Computed values

MACE-MPA-0 (machine-learned potential) run on BaMnP2Se8 (10-10) (space group P-3), 10.5 Å film finished: E_surf = 0.03 J/m2
hybrid DFT (HSE06) run on Na3BrI2 (110) (space group I4/mmm), 12.6 Å film finished: E_surf = 0.09 J/m2
DFT (r2SCAN) run on ScTi3 (001) (space group Pmmn), 10.4 Å film finished: E_surf = 1.72 J/m2
MACE-MPA-0 (machine-learned potential) run on LiCaSn (space group P-6m2), (11-20) surface, 9.7 Å film finished: E_surf = 0.68 J/m2
WC run on GaSiO3 (space group P-31m), (11-20) surface, 4.7 Å film (remark: doubtful: it includes the strain energy of another functional's geometry) finished: E_surf = 1.19 J/m2
r²SCAN+D3(BJ)-ATM run on PdGa (space group P213), (001) surface, 7.3 Å film (remark: doubtful: it includes the strain energy of another functional's geometry) finished: E_surf = 1.39 J/m2
mBEEF run on SrMgAu5 (space group I-4m2), (100) surface, 3.6 Å film (remark: doubtful: it includes the strain energy of another functional's geometry) finished: E_surf = 0.91 J/m2
PET-OMat-S (machine-learned potential) run on LaAu3Ge (space group Cm), (010) surface, 9.7 Å film finished: E_surf = 0.83 J/m2
DFT-PBEsol run on ZrCuGa (110) (space group F-43m), 8.4 Å film finished: E_surf = 2.12 J/m2
hybrid DFT (HSE06) run on Ti2Ag5 (space group I4/mmm), (110) surface, 8.2 Å film (remark: doubtful: it includes the strain energy of another functional's geometry) finished: E_surf = 1.39 J/m2
DFT (LDA) run on Ba5Ca (010) (space group Amm2), 8.5 Å film (remark: doubtful: it includes the strain energy of another functional's geometry) finished: E_surf = 0.66 J/m2
rigid-ion Morse (force field) run on NiSiO3 (space group C2/c), (001) surface, 7.3 Å film (remark: doubtful: the cells may differ in a second way, such as a distortion that only some of them made, so their differences needn't come from the stated change) finished: E_surf = 1.65 J/m2
DFT (r2SCAN) run on low-cristobalite AlPO4 (110) (space group C222_1), 5.1 Å film finished: E_surf = 0.69 J/m2
rMS-RPBEl run on CaY5Ru4 (101) (space group P4/mmm), 10.0 Å film (remark: doubtful: it includes the strain energy of another functional's geometry) finished: E_surf = 1.58 J/m2
DFT (r2SCAN) run on Ta2Nb (10-10) (space group P-3m1), 12.0 Å film finished: E_surf = 2.91 J/m2
hybrid DFT (HSE06) run on PdNi3 (11-20) (space group R-3m), 5.1 Å film (remark: doubtful: it includes the strain energy of another functional's geometry) finished: E_surf = 1.54 J/m2
DFT (r2SCAN) run on Al4P2AsSb (11-20) (space group P3m1), 10.0 Å film finished: E_surf = 0.66 J/m2
MACE-MPA-0 (machine-learned potential) run on Y6BSe3S2 (010) (space group C2/m), 17.6 Å film finished: E_surf = 0.82 J/m2
DFT (r2SCAN) run on Nb2CN (11-20) (space group P3m1), 6.2 Å film finished: E_surf = 2.65 J/m2
hybrid DFT (HSE06) run on TiCoP (space group Pnma), (001) surface, 6.8 Å film (remark: doubtful: it includes the strain energy of another functional's geometry) finished: E_surf = 2.97 J/m2
MS-B86bl run on IrCu (100) (space group C2/m), 17.1 Å film (remark: doubtful: it includes the strain energy of another functional's geometry) finished: E_surf = 1.93 J/m2
DFT-PBEsol run on CoCu4Al5 (100) (space group C2/m), 10.0 Å film finished: E_surf = 1.85 J/m2
vdW-DF3-opt2 run on Sc3Pd2 (space group P4/mmm), (110) surface, 9.2 Å film (remark: doubtful: it includes the strain energy of another functional's geometry) finished: E_surf = 1.30 J/m2
DFT (LDA) run on Pd8AgZn2 (space group Immm), (010) surface, 10.3 Å film (remark: doubtful: it includes the strain energy of another functional's geometry) finished: E_surf = 1.90 J/m2
PET-MAD-S 1.6 (machine-learned potential) run on BaRuPF (101) (space group P4/nmm), 11.2 Å film finished: E_surf = 0.98 J/m2
MACE-MPA-0 (machine-learned potential) run on Ca3Ir2B (100) (space group C2/c), 13.4 Å film finished: E_surf = 0.90 J/m2
PET-OMAD-S (machine-learned potential) run on ScZrPtPd (110) (space group F-43m), 4.6 Å film finished: E_surf = 1.21 J/m2
HISS+SOC run on SrRuNiSi2 (100) (space group I-4m2), 8.0 Å film (remark: doubtful: it includes the strain energy of another functional's geometry) finished: E_surf = 1.45 J/m2
hybrid DFT (HSE06) run on LaYPt2 (space group Amm2), (010) surface, 11.5 Å film (remark: doubtful: it includes the strain energy of another functional's geometry) finished: E_surf = 1.21 J/m2
PET-MAD-S 1.6 (machine-learned potential) run on K4BeP2 (11-20) (space group R-3m), 11.0 Å film finished: E_surf = 0.36 J/m2
DFT-PBEsol run on W2MoVO8 (010) (space group Cmm2), 3.4 Å film (remark: doubtful) finished: E_surf = 1.43 J/m2
rev-vdW-DF2 run on IrZn2Ge (0001) (space group P6_3/mmc), 4.1 Å film (remark: doubtful: it includes the strain energy of another functional's geometry) finished: E_surf = 1.42 J/m2